DFT results

formula & system & theory & remark & result \\
\hline
α-cristobalite SiO2(101) surface with 4.9 single silanol groups per nm² & band of the rock of CH3 bonded to N (the 3rd highest in wavenumber of 3 such; 2 modes per cell) at the reacting site before the step O-Hf(C5H5)(NMe2)(OH)* + H2O → O-Hf(C5H5)(OH)2* + HNMe2 (earlier: HfCp(NMe2)3 binds at O-H and loses NMe2 as HNMe2, then H2O replaces the grafted group's NMe2 with OH, releasing HNMe2), slab model with a cell area of 1.6 nm² & GGA-PBEsol & such values missed their lab check in r2SCAN+rVV10 & harmonic vibrational frequency (intensity-weighted average) 1039 1/cm \\
β-Si3N4(0001) functionalized with NH2 at 6.0/nm² and NH at 6.0/nm² & band of the symmetric C-H stretch of CH3 bonded to C (one mode per cell) at the reacting site after the step N-H* + Si(nPr)(OMe)3 → N-Si(nPr)(OMe)2* + MeOH, slab model with a cell area of 1.5 nm² & r2SCAN+rVV10 & such values missed their lab check in r2SCAN+rVV10; the product may have lower forms & harmonic frequency ω 3001 1/cm; Morse estimate of the anharmonic vibrational wave number 2871 1/cm; harmonic vibrational frequency upon H-to-D isotopic substitution 2156 1/cm \\
hydroxylated monoclinic HfO2(-111), with 2.3 terminal OH and 2.3 bridging OH per nm² & band of the umbrella of CH3 bonded to C (2 modes per cell) at the reacting site after the step O-H* + GaEt3 → O-GaEt2* + C2H6, 1.3 nm² cell & rev-vdW-DF2 & such values missed their lab check in r2SCAN+rVV10; the product may have lower forms & harmonic vibrational frequency (intensity-weighted average) 1352 1/cm \\
Si(111) slab bearing a single chemisorbed OH on every top-layer atom & band of the bend of OH bonded to Si (mixed with the motion of the slab's own bonds; Si-O stretch of OH bonded to Si; 9 modes per cell), slab model with a cell area of 1.2 nm² & rev-vdW-DF2 & an idealized termination & harmonic vibrational frequency (intensity-weighted average) 928 1/cm \\